r²SCAN+rVV10 gives the ligand transfer F* + GaCl3 → Cl* + GaFCl2, which hands Cl to a top Zr atom (originally bonded to 6 F) on (100)-oriented β-ZrF₄ surface (1.54 nm² cell) an interatomic Cl-Zr distance in the activated complex (bond made by the reaction) of 2.46 angstrom, an interatomic Ga-F distance in the activated complex (bond made by the reaction) of 1.89 angstrom, a Ga-Cl separation at the saddle point (bond broken in the reaction) of 2.68 angstrom, a F-Zr separation at the saddle point (bond broken in the reaction) of 2.15 angstrom and a lower-bound estimate of the imaginary harmonic frequency at the transition state of 67 1/cm.